Simulation summary

r2SCAN predicts that rhombohedral Ti12Co14Al33 (space group R3m) has a cell volume per atom of 13.8 Å³ per atom.

r2SCAN gives cubic Ti13Rh4Pt15N6 (space group Pm-3m) a cell volume per atom of 13.3 Å³ per atom.

r²SCAN+rVV10 gives trigonal Ag3SiTe3 (space group P-3) a shear modulus of 13 GPa and a Young's modulus of elasticity of 34 GPa.

PBEsol gives Mg2Tc3Ge (space group P63/mmc) a ΔEf of 0.06 eV/atom.

PBEsol predicts that tetragonal BaFe4B4 (space group P42/n) has a magnetization M of 0.00 Bohr magnetons per atom.

r2SCAN predicts that the (010) facet of monoclinic Zn2Sn2AsP3 (space group C2) has a surface energy per unit area of 0.87 J m⁻².

r2SCAN gives the (21-30) facet of 8H-zinc(II) sulfide a surface energy per unit area of 0.62 J m⁻².

r²SCAN+rVV10 predicts that orthorhombic CsLa2Ti6Bi10 (space group Fmmm) has a ΔEf of -0.56 eV/atom.

the study of adsorption in HSE06 (starting from r²SCAN+rVV10's structures) predicts that the (110) facet of tetragonal Zn15PtTe16 (space group I-42m) has an energy of hydrogen adsorption with the Heyd–Scuseria–Ernzerhof (HSE06) functional of -0.21 eV.

r²SCAN+rVV10 predicts that tetragonal Zn2SbI (space group I-42d) has a shear modulus of 15 GPa and a Young's modulus of elasticity of 40 GPa.

r2SCAN predicts that trigonal Mg2Zr (space group P-3m1) has a ΔEf of 0.02 eV/atom.

r2SCAN gives orthorhombic TiGe2O6 (space group Pbcn) a density ρ of 5.55 g cm⁻³, an E_compound − E_competing phases of 26 meV/atom and an energy of cohesion of 5.57 eV/atom.

r²SCAN+rVV10 gives triclinic Zn6In5GaAs6Te6 (space group P1) a compression modulus of 55 GPa.

r2SCAN gives orthorhombic RhGe2 (space group Cmcm) a cell volume per atom of 16.4 Å³ per atom.

r2SCAN predicts that the (30-32) surface of Nb2WC3 (space group P-62m) has an E_vac − EF of 3.79 eV.

r2SCAN gives hexagonal ordered NiIn0.5Ga0.5 (space group P63/mmc) a cell volume per atom of 14.2 Å³ per atom.

r2SCAN gives the (101) surface of BaHf2S4 (space group P21/m) a surface energy per unit area of 0.60 J m⁻².

r2SCAN gives tetragonal LaNiNH2 (space group P4/mmm) a ΔEf of -0.70 eV/atom.

r2SCAN gives SmTc2Si2 (space group I4/mmm) (remark: 4f levels left out) a calculated band gap of 0.00 eV.

r2SCAN gives tetragonal CsPd5AlS2 (space group P4/mmm) a cell volume per atom of 19.1 Å³ per atom.

band alignment in G0W0 (on r²SCAN's bands) predicts that the (10-1) facet of monoclinic InNbMoO7 (space group P21/m) has an E_vac − E_VBM at the G0W0 level of 9.54 eV and an EA (G0W0, most stable surface) of 5.82 eV.

r2SCAN predicts that triclinic BaZn(PO4)F (space group P1) has a magnetization M of 0.00 Bohr magnetons per atom.

r²SCAN, from the Fermi surface predicts that tetragonal HfNi3 (space group I4/mmm) has a mean plasma frequency of 2.97 eV.

r²SCAN+U+rVV10 predicts that triclinic Cu5CdSi8O20(OH)4 (space group P-1) has a ΔEf of -2.16 eV/atom.